Simulation summary

rock-salt niobium carbide (Fm-3m, no. 225), dilute substitutional vanadium on the Nb site by r²SCAN => ΔH_sol at saturation 0.47 eV, ΔV -2.9 Å³ per solute atom, solute magnetic moment 1.0 Bohr magnetons
CePdSb2(101) (P4/nmm, no. 129), top layer Sb, then PdSb by r²SCAN => change in distance of the outermost Sb atoms from the slab midplane on relaxation 0.14 angstrom
As2Mg2Sr(0001) (P-3m1, no. 164), top layer Mg, then As by r²SCAN+rVV10 => surface formation energy 0.82 J/m^2
Mg4TeSe2S (P-4m2), S vacancy, in the growth that favours it most by r²SCAN+rVV10 with HSE06 band edges => charge-state +2 formation energy (E_F at the VB maximum) -0.88 eV, charge-state +1 formation energy (E_F at the VB maximum) 0.23 eV, charge-state 0 formation energy (E_F at the VB maximum) 1.43 eV, charge-state -1 formation energy (E_F at the VB maximum) 4.35 eV, charge-state -2 formation energy (E_F at the VB maximum) 7.99 eV
olivine AsLiMgO4(100), top layer Mg, then 2 O by r²SCAN => energy of occupied surface states above the valence band maximum 0.43 eV, isotropic surface stress f (tensile positive) -1.4 N/m
Sc3IrC4 (Immm), neutral Sc vacancy, site 2a at 0 0 0, Sc-rich by r²SCAN => unrelaxed defect formation energy 4.46 eV, ΔM_tot 0.0 Bohr magnetons
Ag2Zr(SeO3)2F2 (Cmce), Cl on O's site, site 8f at 0 0.24 0.92 by r²SCAN with HSE06 band edges => zero-phonon line energy E_ZPL for capture of a hole by the defect with charge -1 2.11 eV, Franck–Condon shift for hole capture at charge -1 0.79 eV, mean energy of the phonons coupled to hole capture by a centre of charge -1 60 meV, ΔE_b (classical, nonradiative hole capture, q = -1) 0.55 eV, E_em (radiative h⁺ capture, initial charge -1) 1.32 eV, emission FWHM at room temperature for hole capture in charge state -1 0.56 eV
huanzalaite (magnesium tungstate), (110) surface, top layer O, then O by r²SCAN => surface formation energy 1.03 J/m^2
Cu3Sn(10-11) (P63/mmc, no. 194), top layer 2 Cu, then CuSn by r²SCAN => surface formation energy 1.14 J/m^2
FMnO4P(10-1) (P-1, no. 2), top layer O, then PO by r²SCAN+U => surface formation energy 0.78 J/m^2
Fe2O5Sr3(101) (Immm, no. 71), top layer half a layer of O, then FeO, O and Sr by r²SCAN+U => surface formation energy 1.23 J/m^2
YZn3(101) (Pnma, no. 62), top layer Zn, then Y by r²SCAN => surface formation energy 1.34 J/m^2